| formula | space group | case | theory | remark | result |
|---|---|---|---|---|---|
| Zn<sub>2</sub>SiS<sub>4</sub> | No. 82 | neutral vacancy on the S sublattice, S-rich regime | DFT-r2SCAN | - | ΔE<sub>f</sub> 3.20 eV |
| Ac<sub>4</sub>Ir<sub>6</sub>O<sub>19</sub> | No. 197 | - | DFT-r2SCAN | - | magnetization M 0.00 μ_B/atom |
| ScGe | No. 63 | (001)-oriented surface | r²SCAN+rVV10 | - | surface energy σ 1.45 J/m² |
| Zn2SiO4 | I-42d | - | an optimally tuned hybrid (PBE-based, with a spin-orbit correction) | - | calculated energy difference ΔE<sub>g</sub> between the smallest direct and fundamental band gaps using the optimally tuned (OT) hybrid 0.07 eV |
| Bi2OS2 | P4/nmm | - | r²SCAN+rVV10 | - | energy of exfoliation 37.3 meV/Å²; depth of the highest occupied state below the vacuum level in an isolated layer 5.107 eV; areal magnetization of an isolated monolayer 0 μB per nm²; calculated smallest direct bandgap minus fundamental bandgap of an isolated layer 0.00 eV; calculated bandgap difference ΔE<sub>g</sub> (isolated layer minus bulk crystal) 0.06 eV |
| Ge2Te3 | P-31m | - | optB86b-vdW | - | magnetization M 0.00 μ_B/atom |
| GeSiO4 | P3121 | V on Ge's site | r²SCAN, against HSE06's band edges | - | E<sub>C</sub> − E<sub>D</sub> 3.09 eV; acceptor ionization energy 5.08 eV; depth of the defect's deepest level from the nearer band edge 3.09 eV |
| MgPd<sub>2</sub>Ag | No. 139 | - | DFT-r2SCAN | - | formation energy from the elements -0.44 eV per atom |
| La<sub>2</sub>TiPd<sub>9</sub> | No. 123 | (001)-oriented surface | DFT-r2SCAN | - | surface energy σ 1.40 J/m² |
| YPtGa | No. 62 | - | DFT-r2SCAN | - | shear modulus of elasticity 34 GPa; E 93 GPa |
| double perovskite Ca<sub>2</sub>ZnWO<sub>6</sub> | - | - | DFT-r2SCAN | - | magnetization M 0.00 μ_B/atom |
| Ca<sub>4</sub>Te<sub>3</sub>S | No. 215 | - | r²SCAN+rVV10 | - | shear modulus of elasticity 4 GPa; E 11 GPa |
| Al<sub>2</sub>SnTe | No. 122 | (110)-oriented surface | RPBE | - | H adsorption energy (RPBE) 0.00 eV |
| Ti<sub>3</sub>SnO | No. 63 | - | DFT (LDA) | - | magnetization M 0.00 μ_B/atom |
| Zn<sub>3</sub>BeTe<sub>4</sub> | No. 215 | (110)-oriented surface | r²SCAN+rVV10 | - | surface energy σ 0.46 J/m² |
| Li<sub>4</sub>Tb<sub>3</sub>Sn<sub>4</sub> | No. 71 | - | RPBE | −0.50 eV on another face | H adsorption energy (RPBE) 0.00 eV |